Simulation summary

Calculations on Fe3Ni (space group P2/m) (-1% uniaxial strain along [100]) with GGA-PBEsol yield a total magnetic moment per atom of 2.02 μ_B/atom. With LDA, we obtain for TiCo$_7$ (space group Fm$\bar{3}$m, no. 225) ((001) in-plane biaxial strain of -1.5%) a total magnetic moment per atom of 0.95 μ_B/atom. Calculations on AlB2-type chromium diboride (space group P6/mmm, no. 191) ((0001) in-plane biaxial strain of +3%) with r²SCAN yield a total magnetic moment per atom of 0.69 μ_B/atom. Calculations on Rh$_5$Ni$_2$ (space group I4/mmm, no. 139) (pressure: 6 GPa) with r²SCAN yield a total magnetic moment per atom of 0.33 μ_B/atom. Calculations on TiWMoCo (space group Imm2, no. 44) (under uniaxial strain of +1% in the [010] direction, other dimensions fixed) with GGA-PBEsol yield a total magnetic moment per atom of 0.26 μ_B/atom. Calculations on RuCo$_2$IrRh$_2$Al$_6$ (space group Pmm2, no. 25) (ordered, space group Pmm2, 17% unlike pairs) with HSEsol yield a total magnetic moment per atom of 0.11 μ_B/atom. With GGA-PBEsol, we obtain for Mn$_3$Fe$_2$Ni$_2$ (space group Imm2, no. 44) (remark: doubtful) a total magnetic moment per atom of 0.30 μ_B/atom. With GGA-PBEsol, we obtain for Ce$_2$PdIn$_8$ (space group P4/mmm, no. 123) (uniaxially strained by -3% along [100]) a total magnetic moment per atom of 0.11 μ_B/atom. Calculations on NbCo3Zn2 (space group P4/mmm) with PBEsol+SOC yield a total magnetic moment per atom of 0.03 μ_B/atom. Calculations on Mn2FePt9 (space group P-3m1) with HISS yield a total magnetic moment per atom of 1.36 μ_B/atom. Calculations on FrMnBi (space group P4/nmm) with HSE yield a total magnetic moment per atom of 0.00 μ_B/atom. Calculations on Ti$_3$Co$_3$Ge$_2$Si (space group P$\bar{6}$2m, no. 189) (uniaxially strained by -3% along [11$\bar{2}$0]) with GGA-PBEsol yield a total magnetic moment per atom of 0.00 μ_B/atom. Calculations on PuIn$_2$ (space group Cmmm, no. 65) ((100) in-plane biaxial strain of +2.25%) with HSEsol (remark: not the ground state) yield a total magnetic moment per atom of 0.00 μ_B/atom. Calculations on Co$_8$Pt (space group I4/mmm, no. 139) with GGA-PBEsol yield a total magnetic moment per atom of 1.50 μ_B/atom. Calculations on ZrTiMn$_2$Co$_2$ (space group Pc, no. 7) with LDA (remark: doubtful: the cells may be in different spin or electronic states, so their differences needn't come from the stated change) yield a total magnetic moment per atom of 0.02 μ_B/atom. Calculations on NdSiO (space group C2/m, no. 12) with HISS (remark: not the ground state) yield a total magnetic moment per atom of 0.00 μ_B/atom.